Simulation summary

formula  symmetry  system  method  remark  relative energy vs. the I-4 ordering with 100% heteroatomic pairs [meV per atom]
BeNaAgSiSe4  I-4, tetragonal  I-4 configuration, 33% heteroatomic pairs  SOGGA  doubtful: it includes the strain energy of another functional's geometry  82.92
ordered KIn0.5Ga0.5Te2  I-4, tetragonal  I-4 configuration, 33% heteroatomic pairs  PBEsol  doubtful: the cells may differ in a second way, such as a distortion that only some of them made, so their differences needn't come from the stated change  0.825
Rb2CdGeSe4  I-4, tetragonal  I-4 configuration, 33% heteroatomic pairs  r2SCAN  -  100.9
LiBGeS4  C2, monoclinic  -  r2SCAN  -  146.8